P on Si's site in 3C-SiC (F-43m) (charge +1) was studied in r2SCAN, where its P-C bond length (4 nearest C atoms) equals 1.82 Å and its longitudinal force constant Φ_L(P–C) for the 4 C atoms nearest to P equals 9.8 eV/Å².